DFT-r2SCAN predicts that Sc₂GaN₃ (P3̄m1) (+1.2% isotropic strain within the (0001) plane) has an a of 3.174 Å, a c-axis length of 7.499 Å, a density of 5.119 g/cm3, an avg. NN distance r_NN of 2.207 Å, a minimum first-shell distance around Sc of 2.229 Å and a distance from Sc to its farthest first-shell neighbor of 2.249 Å.
DFT (LDA) gives TaMo₅N₆ (C2/m) (+3% isotropic strain within the (001) plane) an a of 15.12 Å, a b-axis length of 2.915 Å, a c-axis length of 5.545 Å, a density of 10.12 g/cm3, an avg. NN distance r_NN of 2.164 Å and a minimum first-shell distance around N of 2.153 Å.